Task: estimate the PBEsol result for SrLaO₄ (C2/m, #12).
Answer: unit cell dimension a 14.50 Å, lattice parameter b 4.038 Å, lattice parameter c 6.927 Å, density 5.122 g/cc, ⟨d_NN⟩ 2.015 Å and cell angle beta (conventional cell) 111.7 degrees